Computed values

According to r²SCAN, neutral antisite nickel on the gallium sublattice in tetragonal Ni<sub>9</sub>Ga<sub>2</sub>As in No. 123 (48-atom cell) has a mean outward shift of the defect site's first shell of neighbours of -0.022 Å and a largest shift of a host atom of 0.026 Å.
According to LDA, the neutral hafnium vacancy in rhombohedral Li<sub>2</sub>HfTeO<sub>6</sub> in No. 146 (70-atom cell) has a net spin moment of the cell of 4.001 μB and a largest spin moment on one atom of 0.532 μB.
According to r²SCAN, the (001) surface of VSn in I4/mmm (22.3 Å film) has a surface energy of 0.64 J/m².
At the HSE level, the (100) surface of ScZr2In3 in Cmmm (13.2 Å film) (remark: doubtful: it includes the strain energy of another functional's geometry) shows a surface energy of 1.26 J/m².
At the r2SCAN+D4 level, an orthorhombic InGa<sub>2</sub>AsSb<sub>2</sub>(100) slab in No. 44 (8.6 Å film) shows an ionization energy of 4.96 eV.
According to AM05, Ir2NiGa in Fm-3m has a density of states within about 0.4 eV of the Fermi level of 1.063 states/eV per atom, a spin polarisation near the Fermi level of -19.02 % and a largest spin moment on one atom of 0.707 μB.
According to HSE, the (100) surface of Hf8Sn in I4/mmm (4.7 Å film) has a work function of 3.55 eV.
According to MACE-MPA-0 (machine-learned potential), neutral antisite scandium on the iron sublattice in tetragonal ScFe<sub>4</sub>Al<sub>8</sub> in No. 139 (26-atom cell, from the pure elements) has a formation energy of 2.00 eV.